Computed values

the Ca-Pd-Au-Ga compound CaPdAuGa2 (P4/nmm) was studied in r2SCAN, where its field gradient Vzz (Au) equals -7.30 ×10²¹ V/m², its field gradient's asymmetry (Au) equals 0.00, its quadrupole coupling size (Au) equals 96.6 MHz and its highest NQR line (Au) equals 48.3 MHz.
Within r2SCAN, the Ta-V-Ni-Ir compound TaVNiIr (Pmmm) is found to have a field gradient Vzz (Ir) of -7.96 ×10²¹ V/m², a field gradient's asymmetry (Ir) of 0.08, a quadrupole coupling size (Ir) of 157 MHz and a highest NQR line (Ir) of 78.6 MHz.
Within r2SCAN+rVV10, the francium osmium oxide Fr2OsO3 (P6_3/mmc) is found to have a field gradient Vzz (Os) of 7.66 ×10²¹ V/m², a field gradient's asymmetry (Os) of 0.00, a quadrupole coupling size (Os) of 159 MHz and a highest NQR line (Os) of 79.7 MHz.
NiAs-type IrSn (P63/mmc) was studied in r2SCAN, where its field gradient Vzz (Ir) equals -33.8 ×10²¹ V/m², its field gradient's asymmetry (Ir) equals 0.00, its quadrupole coupling size (Ir) equals 666 MHz and its highest NQR line (Ir) equals 333 MHz.
Within r2SCAN, the Ni-Ag-Au compound NiAgAu (P4/nmm) is found to have a field gradient Vzz (Au) of 0.86 ×10²¹ V/m², a field gradient's asymmetry (Au) of 0.00, a quadrupole coupling size (Au) of 11.4 MHz and a highest NQR line (Au) of 5.72 MHz.
Within r2SCAN, ordered Ba3.5Ca0.5IrO6 (R32) is found to have a field gradient Vzz (Ir) of -28.3 ×10²¹ V/m² and a field gradient's asymmetry (Ir) of 0.35.
Within r2SCAN, the Li-Ir compound LiIr (P-6m2) is found to have a field gradient Vzz (Ir) of 23.5 ×10²¹ V/m² and a field gradient's asymmetry (Ir) of 0.00.
Y3NiPt2Pb3 (P-62m) was studied in r2SCAN, where its field gradient Vzz (Pt) equals 22.4 ×10²¹ V/m² and its field gradient's asymmetry (Pt) equals 0.00.